gaseous Zr(SiH3)(NMe2)3, name: tris(dimethylamido)(silyl)zirconium by ωB97X-D3(BJ) => Hirshfeld charge on the Zr atom 0.56 e, Hirshfeld charge on the silyl ligand -0.26 e, Hirshfeld charge on each dimethylamido ligand -0.10 e